{"formula": "rutile cell of 8 TiO₂ formula units with 2 Ti replaced with Sc and 1 O atom removed", "case": "minimum-energy arrangement among those tried, cell and ions relaxed to zero stress, Imm2, a ≤ b along the undistorted rutile axes, single-domain state, fixed cell, 0 K", "xc": "r²SCAN+rVV10 with PBEsol's Born charges and ε∞", "remark": "this method missed its lab check; undoped rutile TiO2 comes out much too soft", "mean static relative permittivity": 38.0, "static k-value in the a direction": 37.4, "static permittivity in the b direction": 37.4, "static k value in the c direction": 39.3}
{"formula": "(La, Ta)-codoped t-Hf₀.₅Zr₀.₅O₂ (P42/nmc) with dopants on 6.25% and 6.25% of cation sites, respectively", "case": "stress-free, Hf₁₄Zr₁₄La₂Ta₂O₆₄ SQS supercell, one configuration", "xc": "LDA", "remark": "the same calculation in r2SCAN+rVV10 missed its lab check", "mean static dielectric constant at fixed strain": 51.9, "smallest principal component of the clamped static dielectric tensor": 23.8, "intermediate principal static dielectric constant (strain-clamped)": 58.3, "highest principal component of the static clamped-strain permittivity": 73.6}
{"formula": "polar o-HfO₂ with 3.12% of the cations replaced by Ca and 1.56% of the O sites left vacant as compensation", "case": "(001) growth plane, +3% biaxial strain, disorder represented by a single quasi-random Hf₃₁CaO₆₃ supercell", "xc": "LDA", "remark": "not checked against measurements", "mean static dielectric constant at fixed strain": 24.7, "static dielectric constant normal to the film at fixed strain": 24.6, "tr(ε∞)/3": 5.08, "κ along the long axis a (static, fixed strain)": 21.1, "static dielectric constant along b at fixed strain": 28.2, "static dielectric constant along the polar c axis at fixed strain": 24.6}
{"formula": "m-phase Hf₀.₅Zr₀.₅O₂ (P21/c) with a silicon content of 6.25% of all cations", "case": "coherent with the (001) plane of the polar phase at +2% biaxial strain, in its own most stable orientation, one SQS supercell (Hf₁₅Zr₁₅Si₂O₆₄)", "xc": "LDA", "remark": "not checked against measurements", "mean static dielectric constant at fixed strain": 18.1, "low-frequency clamped dielectric constant normal to the film, long and twofold axes in-plane": 20.0, "tr(ε∞)/3": 5.02, "smallest principal component of the clamped static dielectric tensor": 15.9, "intermediate principal static dielectric constant (strain-clamped)": 18.3, "highest principal component of the static clamped-strain permittivity": 20.1}
{"formula": "tetragonal (P42/nmc) ZrO2 with Yb on 6.25% of the cation sites and compensating vacancies on 1.56% of the O sites", "case": "stress-free, one quasi-random Zr30Yb2O63 cell", "xc": "LDA", "remark": "the same calculation in r2SCAN+rVV10 missed its lab check", "mean static dielectric constant at fixed strain": 35.8, "smallest principal component of the clamped static dielectric tensor": 22.9, "intermediate principal static dielectric constant (strain-clamped)": 41.2, "highest principal component of the static clamped-strain permittivity": 43.2}
{"formula": "P21/c Hf₀.₂₅Zr₀.₇₅O₂ with 6.25% of the cations replaced by Ba, charge-balanced by O vacancies at 3.12% site concentration", "case": "stress-free, Zr₂₃Hf₇Ba₂O₆₂ SQS supercell, one configuration", "xc": "HSE", "mean static dielectric constant at fixed strain": 19.6, "smallest principal component of the clamped static dielectric tensor": 16.7, "intermediate principal static dielectric constant (strain-clamped)": 21.0, "highest principal component of the static clamped-strain permittivity": 21.1}
{"formula": "tetragonal (P42/nmc) Hf₀.₅Zr₀.₅O₂:Y with Y at a cation-site fraction of 6.25% and compensating V_O at an O-site fraction of 1.56%", "case": "stress-free, Hf₁₅Zr₁₅Y₂O₆₃ SQS supercell, one configuration", "xc": "LDA", "remark": "the same calculation in r2SCAN+rVV10 missed its lab check", "mean static dielectric constant at fixed strain": 38.3, "smallest principal component of the clamped static dielectric tensor": 23.0, "intermediate principal static dielectric constant (strain-clamped)": 42.8, "highest principal component of the static clamped-strain permittivity": 49.3}
{"formula": "P21/c HfO₂", "case": "pinned to the (011) surface mesh of the polar phase at +1% biaxial strain, own lowest-energy film orientation", "xc": "r²SCAN+rVV10", "remark": "not checked against measurements", "mean static dielectric constant at fixed strain": 19.0, "static permittivity normal to the film (at fixed strain, with its long axis in the film's plane and its twofold axis at about 45° to the film's normal)": 20.8, "tr(ε∞)/3": 4.64, "smallest principal component of the clamped static dielectric tensor": 14.4, "intermediate principal static dielectric constant (strain-clamped)": 20.7, "highest principal component of the static clamped-strain permittivity": 21.8}
{"formula": "(Sc, Ta) co-doped anatase TiO₂ (4 Sc_Ti + 4 Ta_Ti in 8 f.u.)", "case": "most stable of the configurations tested, unstressed P2/c structure, axes as in ideal anatase with a ≤ b, single-domain constant-strain values at 0 K", "xc": "LDA", "remark": "the same calculation in r2SCAN+rVV10 missed its lab check", "mean static relative permittivity": 14.9, "static k-value in the a direction": 15.6, "static permittivity in the b direction": 15.6, "static k value in the c direction": 13.6}
{"formula": "polar o-HfO₂ with 12.5% of the cations replaced by Dy and 3.12% of the O sites left vacant as compensation", "case": "stress-free, Hf₂₈Dy₄O₆₂ SQS supercell, one configuration", "xc": "LDA", "mean static dielectric constant at fixed strain": 22.6, "κ along the long axis a (static, fixed strain)": 19.8, "static dielectric constant along b at fixed strain": 23.0, "static dielectric constant along the polar c axis at fixed strain": 25.1}
{"formula": "polar o-ZrO₂ with 3.12% of the cations replaced by Mg and 1.56% of the O sites left vacant as compensation", "case": "stress-free, Zr₃₁MgO₆₃ SQS supercell, one configuration", "xc": "r²SCAN", "mean static dielectric constant at fixed strain": 25.7, "κ along the long axis a (static, fixed strain)": 21.5, "static dielectric constant along b at fixed strain": 27.3, "static dielectric constant along the polar c axis at fixed strain": 28.3}
{"formula": "polar orthorhombic (Pca21) ZrO2 with Si on 6.25% of the cation sites and Ce on 6.25% of the cation sites", "case": "stress-free, one quasi-random Zr28Si2Ce2O64 cell", "xc": "LDA", "mean static dielectric constant at fixed strain": 26.6, "κ along the long axis a (static, fixed strain)": 22.4, "static dielectric constant along b at fixed strain": 27.7, "static dielectric constant along the polar c axis at fixed strain": 29.8}
{"formula": "tetragonal (P42/nmc) HfO2 with Zr on 50% of the cation sites", "case": "stress-free, one quasi-random Hf16Zr16O64 cell", "xc": "GGA-PBEsol", "remark": "the same calculation in r2SCAN+rVV10 missed its lab check; functionals disagree widely", "mean static dielectric constant at fixed strain": 63.5, "smallest principal component of the clamped static dielectric tensor": 18.8, "intermediate principal static dielectric constant (strain-clamped)": 84.2, "highest principal component of the static clamped-strain permittivity": 87.6}
{"formula": "m-phase ZrO₂ (P21/c) with a titanium content of 6.25% of all cations", "case": "coherent with the (001) plane of the polar phase at 0% biaxial strain, in its own most stable orientation, one SQS supercell (Zr₃₀Ti₂O₆₄)", "xc": "LDA", "remark": "not checked against measurements", "mean static dielectric constant at fixed strain": 20.6, "out-of-plane static permittivity at fixed strain, long axis along the film normal and twofold axis in plane": 16.7, "tr(ε∞)/3": 5.45, "smallest principal component of the clamped static dielectric tensor": 16.4, "intermediate principal static dielectric constant (strain-clamped)": 22.1, "highest principal component of the static clamped-strain permittivity": 23.4}
{"formula": "anatase TiO2 with 4 Ga for Ti and 2 O vacancies in 8 formula units", "case": "lowest arrangement found, stress-free, space group P1, the ideal anatase cell's axes a ≤ b, single domain at 0 K and fixed strain", "xc": "GGA-PBEsol", "remark": "the same calculation in r2SCAN+rVV10 missed its lab check; the anatase cell is probably only metastable; the anatase cell is partly reconstructed", "mean static relative permittivity": 19.0, "static k-value in the a direction": 13.6, "static permittivity in the b direction": 23.4, "static k value in the c direction": 20.1}
{"formula": "m-phase Hf₀.₅Zr₀.₅O₂ (P21/c) with a titanium content of 12.5% of all cations", "case": "coherent with the (111) plane of the polar phase at 0% biaxial strain, in its own most stable orientation, one SQS supercell (Hf₁₄Zr₁₄Ti₄O₆₄)", "xc": "GGA-PBEsol", "remark": "not checked against measurements; the monoclinic phase is strongly distorted", "mean static dielectric constant at fixed strain": 29.5, "static relative permittivity perpendicular to the film, strain fixed, long axis ~55° and twofold axis ~55° from the normal, normal in its acute angle": 26.5, "tr(ε∞)/3": 5.35, "smallest principal component of the clamped static dielectric tensor": 18.6, "intermediate principal static dielectric constant (strain-clamped)": 29.7, "highest principal component of the static clamped-strain permittivity": 40.2}
{"formula": "HfO₂:(Gd,Nb) in the polar Pca2₁ phase, on 3.12% and 3.12% of cation sites respectively", "case": "stress-free, Hf₃₀GdNbO₆₄ SQS supercell, one configuration", "xc": "HSE", "mean static dielectric constant at fixed strain": 21.6, "κ along the long axis a (static, fixed strain)": 19.0, "static dielectric constant along b at fixed strain": 23.5, "static dielectric constant along the polar c axis at fixed strain": 22.3}
{"formula": "tetragonal (P42/nmc) HfO2 with Ba on 3.12% of the cation sites and compensating vacancies on 1.56% of the O sites", "case": "clamped to the polar phase's (111) plane at +3% biaxial strain, in its own lowest orientation, one quasi-random Hf31BaO63 cell", "xc": "LDA", "remark": "the same calculation in r2SCAN+rVV10 missed its lab check; the tetragonal cell is distorted, and is tetragonal only on average", "mean static dielectric constant at fixed strain": 27.9, "static ε^S33 in the film frame, fourfold axis at ~55° to the film normal": 22.5, "smallest principal component of the clamped static dielectric tensor": 20.1, "intermediate principal static dielectric constant (strain-clamped)": 28.9, "highest principal component of the static clamped-strain permittivity": 34.7}
{"formula": "polar orthorhombic (Pca21) ZrO2 with La on 12.5% of the cation sites and Ta on 12.5% of the cation sites", "case": "stress-free, one quasi-random Zr24La4Ta4O64 cell", "xc": "LDA", "mean static dielectric constant at fixed strain": 32.5, "κ along the long axis a (static, fixed strain)": 23.6, "static dielectric constant along b at fixed strain": 31.8, "static dielectric constant along the polar c axis at fixed strain": 42.0}
{"formula": "tetragonal (P42/nmc) HfO2 with Gd on 12.5% of the cation sites and compensating vacancies on 3.12% of the O sites", "case": "clamped to the polar phase's (111) plane at -2% biaxial strain, in its own lowest orientation, one quasi-random Hf28Gd4O62 cell", "xc": "LDA", "remark": "the same calculation in r2SCAN+rVV10 missed its lab check; the tetragonal cell is distorted, and is tetragonal only on average", "mean static dielectric constant at fixed strain": 30.4, "static ε^S33 in the film frame, fourfold axis at ~55° to the film normal": 33.2, "smallest principal component of the clamped static dielectric tensor": 24.9, "intermediate principal static dielectric constant (strain-clamped)": 30.7, "highest principal component of the static clamped-strain permittivity": 35.6}
{"formula": "monoclinic (P21/c) Hf0.5Zr0.5O2 with Ce on 12.5% of the cation sites", "case": "stress-free, one quasi-random Hf14Zr14Ce4O64 cell", "xc": "GGA-PBEsol", "mean static dielectric constant at fixed strain": 21.2, "smallest principal component of the clamped static dielectric tensor": 18.0, "intermediate principal static dielectric constant (strain-clamped)": 21.6, "highest principal component of the static clamped-strain permittivity": 23.9}
{"formula": "orthorhombic (oIII, Pca2_1) Hf₀.₂₅Zr₀.₇₅O₂ with 4.69% of its oxygen sites left vacant without charge compensation", "case": "stress-free, Zr₂₄Hf₈O₆₁ SQS supercell, one configuration", "xc": "r²SCAN", "remark": "not checked against measurements", "mean static dielectric constant at fixed strain": 24.6, "tr(ε∞)/3": 5.61, "κ along the long axis a (static, fixed strain)": 21.7, "static dielectric constant along b at fixed strain": 26.4, "static dielectric constant along the polar c axis at fixed strain": 25.8}
{"formula": "monoclinic (P21/c) ZrO2 with Ta on 12.5% of the cation sites and N on 6.25% of the anion sites", "case": "stress-free, one quasi-random Zr28Ta4O60N4 cell", "xc": "GGA-PBEsol", "mean static dielectric constant at fixed strain": 21.9, "smallest principal component of the clamped static dielectric tensor": 17.7, "intermediate principal static dielectric constant (strain-clamped)": 23.7, "highest principal component of the static clamped-strain permittivity": 24.3}
{"formula": "tetragonal (P42/nmc) Hf₀.₅Zr₀.₅O₂:Ga with Ga at a cation-site fraction of 12.5% and compensating V_O at an O-site fraction of 3.12%", "case": "coherent with the (111) plane of the polar phase at -2% biaxial strain, in its own most stable orientation, one SQS supercell (Hf₁₄Zr₁₄Ga₄O₆₂)", "xc": "r²SCAN", "remark": "the same calculation in r2SCAN+rVV10 missed its lab check; the tetragonal cell is distorted, and is tetragonal only on average; linear only in small fields", "mean static dielectric constant at fixed strain": 25.5, "static ε^S33 in the film frame, fourfold axis at ~55° to the film normal": 25.5, "smallest principal component of the clamped static dielectric tensor": 23.8, "intermediate principal static dielectric constant (strain-clamped)": 24.9, "highest principal component of the static clamped-strain permittivity": 28.0}